Simulation summary

Formula & Space group & System & Method & Average displacement of first-nearest-neighbor atoms away from the defect site [angstrom] & Maximum host-atom displacement Δr$_{max}$ [angstrom] \\
\hline
Ca2HfPt4Ga3 & P-4m2 & neutral Pt vacancy (site 2 of 3), 30-atom cell & r2SCAN & -0.165 & 0.169 \\
Al$_{3}$As$_{4}$In$_{3}$N$_{2}$ & P3m1 & $\mathrm{V_{Al}}^{0}$ center (site 1 of 3), 36-atom cell & r2SCAN & -0.264 & 0.268 \\
Al$_{3}$AuLa$_{3}$Si$_{2}$ & P31m & $\mathrm{La_{Al}}^{0}$ center, 27-atom cell & r2SCAN & 0.170 & 0.241 \\
AgCu$_{3}$P$_{4}$Sr$_{2}$ & P-4m2 & $\mathrm{V_{Cu}}^{0}$ center (5-fold site), 30-atom cell & r2SCAN & 0.185 & 0.241 \\
BaRu2BP & I4mm & neutral Ru-on-P antisite, 25-atom cell & r2SCAN & -0.062 & 0.302 \\
NbPd9Al2 & P4/mmm & neutral Pd vacancy (site 2 of 4), 48-atom cell & r2SCAN & -0.061 & 0.153 \\
TiMoSeTe3 & P3m1 & neutral Ti vacancy (site 2 of 2), 36-atom cell & r2SCAN+rVV10 & -0.111 & 0.119 \\
N$_{8}$Sc$_{7}$Y & Fm-3m & $\mathrm{Y_{Sc}}^{0}$ center (site 1 of 2), 32-atom cell & r2SCAN & 0.061 & 0.069 \\
AlAsInP & I2$_{1}$2$_{1}$2$_{1}$ & $\mathrm{V_{Al}}^{0}$ center, 32-atom cell & r2SCAN & -0.136 & 0.218 \\
Si$_{4}$TaTi & F222 & $\mathrm{V_{Ti}}^{0}$ center, 36-atom cell & r2SCAN & -0.029 & 0.145 \\
Cd$_{5}$Hg$_{2}$Se$_{7}$ & P1 & $\mathrm{Hg_{Cd}}^{0}$ center (site 3 of 5), 28-atom cell & r2SCAN & 0.020 & 0.025 \\
AuBi$_{2}$Mg$_{6}$ & P-62m & $\mathrm{Au_{Bi}}^{0}$ center, 27-atom cell & r2SCAN & -0.188 & 0.253 \\
Pt$_{9}$Sc$_{2}$Zn & P4/mmm & $\mathrm{V_{Pt}}^{0}$ center (site 2 of 4), 24-atom cell & r2SCAN & -0.024 & 0.073 \\
PbSSeSn & P2$_{1}$/m & $\mathrm{S_{Pb}}^{0}$ center, 32-atom cell & r2SCAN & 0.105 & 0.515 \\
Cr6InSi & Pm-3 & neutral Si-on-In antisite, 32-atom cell & r2SCAN & -0.108 & 0.109 \\
Al$_{3}$Nb$_{2}$Ru$_{6}$Ti & I4/mmm & $\mathrm{V_{Ru}}^{0}$ center (next to 4 Al and 4 Nb), 24-atom cell & r2SCAN & -0.021 & 0.058 \\